DFT results

The reaction Si-O + HBr → Si-Br + H-O of one molecule with one Si-O bond in OSG (SiCOH) with one methyl group per Si atom (modeled as Si<sub>22</sub>C<sub>22</sub>O<sub>33</sub>H<sub>66</sub>) (lowest of all such bonds tested) was studied in r2SCAN on r2SCAN+rVV10 geometries (remark: barely checked against measurements; the glass is a bond-switching model; probably about 0.2 eV too low, to judge by coupled cluster on molecules), where its transition-state energy (relative to the free gas and the empty glass) equals 1.04 eV.

Within r2SCAN+rVV10, HexSH adsorbed on Mo(110), with half a layer of O in threefold hollows (2×1) (coverage 0.89 per nm², intact) (remark: at best metastable, as a reacted form is lower in r2SCAN+rVV10) is found to have a deformation energy of the surface of 0.21 eV, a deformation energy of the adsorbate of 0.06 eV, an interaction energy of the deformed adsorbate and surface of -1.90 eV and a nonlocal dispersion term of the adsorption energy of -0.70 eV.

Within optB88-vdW//rev-vdW-DF2, the reaction Ir(CH2CHCH2)(CO)3* → Ir(CO)3* + CH2CHCH2* on Ir(111) (remark: this method puts whole depositions too far uphill; a bond is so stretched that an adsorbate may be little more than its pieces; a ligand is bound by another atom than usual) is found to have a reaction energy (each species adsorbed separately) of -0.51 eV.

Fe on Zn's site in wurtzite ZnO [P63mc] (charge +1, spin 5/2, about C3v symmetry, nucleus: Zn with 4 O at 1.95 to 2.03 Å, 3.26 Å from the atom with the most spin, mean of 9 alike) was studied in DD-PBE0 on HSE06 geometries (remark: the isotropic part lacks core polarization), where its isotropic ⁶⁷Zn hyperfine coupling a equals 0.47 MHz and its axial ⁶⁷Zn hyperfine coupling b (A∥ = a + 2b) equals 0.20 MHz.

Within r2SCAN-D4/SMD//B3LYP-D4, F⁻-induced Si–H bond scission in the SiGe model cluster Si(GeH<sub>3</sub>)<sub>2</sub>(OH)–H in water (1 M etchant, 3 more waters treated explicitly, associative channel) (remark: this method missed its lab check; in ωB97M-V/SMD it lies below a neighboring minimum, so is no barrier from that side) is found to have a Gibbs energy of the third transition state relative to the separated reactants (2 H transfers, 25 °C) of 65.4 kJ/mol.

The band of the O-H stretch of OH bonded to Si (2 modes per cell) at the reacting site before the step O-H* + Hf(NEtMe)4 → O-Hf(NEtMe)3* + HNEtMe on SiO<sub>2</sub> (amorphous, surface OH: 4.1 nm⁻²) (1.5 nm² per periodic cell) was studied in rev-vdW-DF2 (remark: one small patch, and a learned potential made the glass), where its mean length of the stretching bonds equals 0.970 Å.

Ru(chd)(CO)3 adsorbed on Ru(0001) precovered with 7.5 O per nm² (1.59 nm² cell, chd: 1,3-cyclohexadiene) was studied in rev-vdW-DF2, where its net Bader charge on the adsorbate equals -0.81 e, its work function change on adsorption equals -0.95 eV and its highest harmonic wavenumber of the adsorbate equals 3106 cm-1.

Within transition-state theory on RPBE-D3(0) on r2SCAN+rVV10 geometries, one HF molecule on free-standing graphene with a divacancy whose 4 rim atoms are replaced by O (remark: not checked against measurements; rough, by a factor of ten or more; no tunnelling) is found to have a log10 of the rate of crossing the barrier through the sheet in s⁻¹ (per opening, from the gas at 1 bar, 25 °C) of -52.5 and a log10 of the rate of crossing the barrier through the sheet in s⁻¹ (per opening, from the gas at 1 bar, 400 °C) of -20.7.

A Mg-on-Hf substitution paired with a N-on-O substitution in m-hafnium oxide (lowest formation energy configuration for each q) was studied in HSE (remark: the supercell may bias an open shell's anisotropy; its two charges lie on unlike sites or axes; a charge isn't stable at this strain; not checked against measurements), where its transition level above the valence band top at -2% biaxial strain in the (001) plane (+1/0) equals 2.029 eV.

HF-promoted aqueous Si–Cl hydrolysis in Si(SiH<sub>3</sub>)<sub>3</sub>–Cl (a model cluster for Si after halogen etching) (1 M etchant, 3 more waters treated explicitly, associative channel) was studied in PBE0-D3(BJ)/SMD//B3LYP-D4 (remark: this method missed its lab check; the vibrations don't confirm a saddle), where its Gibbs energy of the first transition state relative to the separated reactants (Si-O forms, 25 °C) equals 41.1 kJ/mol.

Within transition-state theory on r2SCAN+rVV10, the reaction OH* + AcOH → OAc* + H2O (AcOH = acetic acid) on disordered RuO<sub>2</sub> layer on Ru(0001), with 3.8 OH per nm² (a model of ruthenium's native oxide) (in-plane cell area 1.57 nm², pressure of the gas 10 Pa) (remark: this method missed its lab check on sticking probabilities; an upper limit; no saddle was found; one patch of a glass that a learned potential made; the path is probably at a poor site) is found to have a log10 of the reaction probability per collision (250 °C) of 0.0.

An interstitial H atom in cuprite (cuprous oxide) was studied in HSE (remark: spin-orbit coupling matters here, and is left out), where its transition level above valence band (+1/0) equals 0.38 eV, its transition level below conduction band (+1/0) equals 1.65 eV, its transition level above valence band (0/-1) equals 1.59 eV and its transition level below conduction band (0/-1) equals 0.44 eV.

Within DFT-LDA, monoclinic (P21/c) ZrO2 with Y on 12.5% of the cation sites and compensating vacancies on 3.12% of the O sites (clamped to the polar phase's (001) plane at +2% biaxial strain, in its own lowest orientation, one quasi-random Zr28Y4O62 cell) (remark: not checked against measurements) is found to have a mean static permittivity (at fixed strain) of 19.0, a static permittivity normal to the film (at fixed strain, with its long axis in the film's plane and its twofold axis in the film's plane) of 21.1, a mean optical permittivity of 5.09, a lowest principal static permittivity (at fixed strain) of 16.6, a middle principal static permittivity (at fixed strain) of 19.2 and a highest principal static permittivity (at fixed strain) of 21.1.

SiHCl<sub>3</sub>* dissociation to SiHCl<sub>2</sub>* + Cl* on the CoSi<sub>2</sub>(110) surface exposing both Co and Si was studied in RPBE//rev-vdW-DF2 (remark: not checked against measurements), where its reaction energy (each species adsorbed separately) equals -0.60 eV.

an isolated pair of neutral C and Tc atoms (lowest electronic state found, the interaction energy over the bare nuclei's repulsion) was studied in scalar-relativistic r2SCAN (remark: not checked against measurements; r2SCAN's free Tc atom has a configuration that isn't the lowest in CCSD(T)), where its screening function (0.7 Å apart) equals 0.0334, its screening function (0.8 Å apart) equals 0.0217, its screening function (0.9 Å apart) equals 0.0132, its screening function (1 Å apart) equals 0.00754, its screening function (1.1 Å apart) equals 0.00379 and its screening function (1.2 Å apart) equals 0.00129.

Within transition-state theory on r2SCAN-D4//PBE0-D3(BJ), the gas-phase reaction Zn(OtBu)2 + H2S → Zn(OtBu)(SH) + tBuOH (remark: not checked against measurements; the reactants first form a complex; the barrier from the reactants' complex may be much higher) is found to have a log10 of the rate per molecule in s⁻¹ under 100 Pa of the co-reactant (200 °C) of 4.7, a log10 of the rate per molecule in s⁻¹ under 100 Pa of the co-reactant (300 °C) of 4.3 and a log10 of the rate per molecule in s⁻¹ under 100 Pa of the co-reactant (400 °C) of 3.9.

Within RPBE + transition-state theory with a kT/h prefactor, a Si dangling bond (backed by one Ge, one O and one Si) near the interface of HfO2/SiO2 on Si0.75Ge0.25(001) strained to Si (0.6 Å into the Si0.75Ge0.25 from interface 1, the upper (001) face of Si0.75Ge0.25 against SiO2, total charge 0, reaction: Si-H → bare Si + H on a nearby anion) (remark: one path at one site in one model; the same calculation in HSE06 missed its lab check) is found to have a log10 of the zero-point-corrected forward rate per second (at 125 °C) of -26.9 and a log10 of the zero-point-corrected forward rate per second (at 400 °C) of -10.4.

the aqueous equilibrium [In(H2O)6]³⁺ + C2H4N4 ⇌ [In(C2H4N4)(H2O)5]³⁺ + H2O (ligand, in any protonation state: 3-amino-1,2,4-triazole) was studied in DLPNO-CCSD(T)/CBS//B3LYP-D4 plus ωB97M-V/SMD solvation with no outer waters (remark: the same calculation in ωB97M-V/SMD missed its lab check; the method's mean absolute error on like measurements is 9.5 log units), where its log10 of the binding constant at 25 °C equals 4.0.

Within TASK on r2SCAN geometries, bulk InP (F-43m) in which C substitutes for 6.25% of the In (N_C = 1.2×10²¹ cm⁻³) (periodic array of neutral dopants, at the undoped r2SCAN+rVV10 lattice, site symmetry 3m, no spin-orbit coupling) (remark: not checked against measurements; another form is close in energy, and other methods may prefer it; the conduction band edge is ill-defined) is found to have a shift on doping of the lowest level into which the conduction band edge splits (minority spin) of -0.623 eV, a spectral weight of the lowest level into which the conduction band edge splits (minority spin) of 32 %, a shift on doping of the second-lowest level into which the conduction band edge splits (minority spin) of -0.328 eV, a spectral weight of the second-lowest level into which the conduction band edge splits (minority spin) of 34 %, a shift on doping of the third-lowest level into which the conduction band edge splits (minority spin) of 1.054 eV and a spectral weight of the third-lowest level into which the conduction band edge splits (minority spin) of 23 %.

The initial uptake of (cyclopentadienyl)trimethoxohafnium after the inhibitor bis(dimethylamino)dimethylsilane (100 Pa; a layer with a one-molecule gap in each cell wherever it stays) on clean Ru(0001) surface versus an a-HfO<sub>2</sub> surface with 6.7 OH groups per nm² (precursor pressure of 10 Pa) was studied in transition-state theory on rev-vdW-DF2//r2SCAN+rVV10 (no better than guessing on published processes) (remark: this method missed its lab check on sticking probabilities; first steps on ideal surfaces, not a film's selectivity; one patch of a glass that a learned potential made; this approach missed its lab check on selectivity; uptake on HfO2 may be too high; uptake on Ru(0001) may be too high), where its log10 of the uptake rate on Ru(0001) over that on HfO2 (150 °C) equals -2.2, its log10 of the uptake rate on Ru(0001) over that on HfO2 (250 °C) equals -2.9 and its log10 of the uptake rate on Ru(0001) over that on HfO2 (350 °C) equals -2.3.

Within HSE06 on r2SCAN geometries, a Ga atom (bonded to 4 O; 1.80 Å from the defect) at an O vacancy (charge +2; the missing O was bonded to 1 In, 1 Ga and 1 Zn; nearest metals Ga at 1.8 Å, Zn at 1.8 Å, In at 2.2 Å, Zn at 2.8 Å and Zn at 3.3 Å) in reduced-density amorphous InGaZnO<sub>4</sub> (ρ = 5.53 g cm⁻³) (remark: such values missed their lab check; a learned potential made the glass) is found to have a quadrupole coupling C_Q of ⁷¹Ga of 13.1 MHz.

The etch step (*Si)2SiF2 + F2(g) → (*Si)SiF3 + *SiF (F2 breaking the Si-Si back bond; once the site has reacted with 1 HF) on Si(111) covered by 1 ML H (one per top Si atom) (1.15 nm² slab cell) was studied in RPBE//r2SCAN+rVV10 (remark: not checked against measurements), where its reaction energy (from the separated reactants to the product, at the best site found) equals -6.52 eV.

Within r2SCAN+rVV10, the short-circuited Cu/PbTiO<sub>3</sub>/Cu heterostructure (tetragonal P4mm film, all layers (001)-oriented) (17 cation planes thick, ending in PbO, fcc Cu strained to fit the film, abrupt single-domain model, planes counted from the interface that the polarization points away from) (remark: not checked against measurements; the electrode is strained by up to 8.7%) is found to have a mean cation Bader charge in cation plane 7 of 1.43 e, a mean cation Bader charge in cation plane 8 of 2.31 e, a mean cation Bader charge in cation plane 9 of 1.43 e, a mean cation Bader charge in cation plane 10 of 2.31 e, a mean cation Bader charge in cation plane 11 of 1.43 e and a mean cation Bader charge in cation plane 12 of 2.31 e.

Within r²SCAN, an O atom (neighbours In at 2.12 Å (which has 5 O), In at 2.16 Å (5 O), In at 2.20 Å (4 O), In at 2.30 Å (6 O); 2.41 Å from the defect) at an O vacancy (charge +1; the missing O was bonded to 3 In and 1 Zn; nearest metals In at 1.8 Å, In at 2.2 Å, Zn at 2.2 Å, In at 2.8 Å and In at 3.6 Å) in a-In-Zn-O (cation ratio In:Zn = 2:1) (remark: a learned potential made the glass; it may ionize in a larger cell; this form is never the stable one in HSE06) is found to have a net s spin on the atom (in its PAW sphere) of 0.007 electrons and a net p spin on the atom (in its PAW sphere) of 0.043 electrons.

Within collision-limit rate theory on PW6B95-D3(BJ)//ωB97X-D3(BJ), the gas-phase ligand exchange RuCp2 + Al(CH3)3 → Ru(CH3)Cp + Al(CH3)2Cp (remark: not checked against measurements; no saddle was found, and the real rate may be far lower; one step's saddle wasn't found in DFT) is found to have a log10 of an upper bound on the rate constant in cm³ molecule⁻¹ s⁻¹ (100 °C, high-pressure limit) of -47.9, a log10 of an upper bound on the rate constant in cm³ molecule⁻¹ s⁻¹ (200 °C, high-pressure limit) of -39.2, a log10 of an upper bound on the rate constant in cm³ molecule⁻¹ s⁻¹ (300 °C, high-pressure limit) of -33.5 and a log10 of an upper bound on the rate constant in cm³ molecule⁻¹ s⁻¹ (400 °C, high-pressure limit) of -29.5.

Within HSE06-D3(BJ)//r2SCAN+rVV10, the reaction SiH4(g) + Cl* → SiH3* + HCl(g) (exchange with a surface group; the two bonds swap partners) at a surface Ge atom on Cl-covered Ge(001)-2×1 (2.56 nm² cell) (remark: not checked against measurements) is found to have an activation barrier (from the adsorbed state) of 1.48 eV, a transition-state energy (relative to the separated reactants) of 1.31 eV, a reverse barrier (from the adsorbed products) of 1.40 eV and an overall barrier (largest rise from any state to a later one, desorption included) of 1.48 eV.

Within r2SCAN+rVV10, polar orthorhombic (Pca21) HfO2 with Sn on 3.12% of the cation sites and uncompensated vacancies on 1.56% of the O sites (stress-free, one quasi-random Hf31SnO63 cell) is found to have an effective coordination number of Sn of 5.4, a mean bond length of Sn of 2.284 Å, an effective coordination number of Hf of 6.7, a mean bond length of Hf of 2.128 Å, an effective coordination number of O of 3.4 and a mean bond length of O of 2.130 Å.

Os on Zr's site in monoclinic ZrO2 [P21/c] (net spin 1 μB at charge -1 and 0 μB at charge -2) was studied in HSE (remark: such values missed their lab check), where its relaxation energy (charge -1, from the geometry of charge -2) equals 1.13 eV, its Huang Rhys factor (charge -1, from the geometry of charge -2) equals 35, its effective phonon energy (charge -1, along the -1/-2 configuration coordinate) equals 27 meV, its relaxation energy (charge -2, from the geometry of charge -1) equals 0.97 eV, its Huang Rhys factor (charge -2, from the geometry of charge -1) equals 34 and its effective phonon energy (charge -2, along the -1/-2 configuration coordinate) equals 23 meV.

A Fe-on-Si substitution in β-silicon nitride [P6<sub>3</sub>/m, hexagonal] (isotropic average, -1 charge state, 5 unpaired spins, electron-phonon scattering not included) was studied in HSE06 (partly with r2SCAN force constants) + T-matrix and Boltzmann transport (remark: the same calculation in r2SCAN missed its lab check on dopants that give free carriers; the defect's scattering is probably a little low; leaves out scattering by the defect's spin or reorientation; this method makes the pure crystal's conductivity far too high; a defect's relative effect may be much too large), where its threshold defect concentration (lowering the lattice thermal conductivity at 300 K by 10%) equals 5.2e+18 cm⁻³ and its threshold defect concentration (lowering the lattice thermal conductivity at 300 K by 50%) equals 8e+19 cm⁻³.

TaBr<sub>5</sub>/Cu(111), clean surface (intact molecule, surface coverage 1.14 nm^-2) was studied in r2SCAN+rVV10, where its net Bader charge on the adsorbate equals -0.51 e and its work function change on adsorption equals 0.25 eV.

the aqueous cleavage of the Si-O bond of Si(CH3)(OH)2-OSiH3 (a cluster model of a low-k organosilicate) by F⁻ (3 further explicit waters, etchant at 1 mol/L, associative path) was studied in DLPNO-CCSD(T)/CBS//B3LYP-D4 plus ωB97M-V/SMD solvation (remark: this method missed its lab check), where its Gibbs energy barrier at 25 °C (largest rise from the reactants or any minimum reached first) equals 67.0 kJ/mol and its log10 of the Eyring rate per bond in s⁻¹ (25 °C, 1 mol/L of etchant) equals 1.1.

Within HSE06 + transition-state theory with r2SCAN prefactors, H interstitial in an amorphous Ga-Zn mixed oxide (Ga:Zn = 1:1 by moles of metal) (independent structural model 4 with 162 atoms) (remark: a learned potential made the glass; the activation energy is too high, to judge by measurements) is found to have a log10 of the defect's diffusivity in cm²/s (charge +1, at 100 °C) of -17.6, a log10 of the defect's diffusivity in cm²/s (charge +1, at 200 °C) of -14.2, a log10 of the defect's diffusivity in cm²/s (charge +1, at 300 °C) of -12.0 and a log10 of the defect's diffusivity in cm²/s (charge +1, at 400 °C) of -10.5.